Computed values

Compound; System; Method; Result
transition state of the gas-phase ligand exchange Pt(acac)2 + BCl3 → Pt(acac)Cl + BCl2OC(CH3)(CHC(CH3)(O)); "singlet path, step 1 of 2; acac: acetylacetonate"; ωB97X-D3(BJ); "B–O distance (bond formed in the reaction) 1.49 angstrom; Mayer bond order of the B–O bond formed in the reaction 0.78"
transition state in the aqueous cleavage of the B-O bond of B(OH)2-OSi(OH)3 (a cluster model of borosilicate glass) by water; "no further explicit waters, etchant at 1 mol/L, direct path with no adduct; at this point: B-O forms, B-O breaks and H transfer"; B3LYP-D4/C-PCM; "B–O distance to the leaving group 2.151 angstrom; abs(ν_imag) 200 cm-1; bond-forming B–O distance 1.419 angstrom; ∠(forming bond, bond to LG) 98 deg"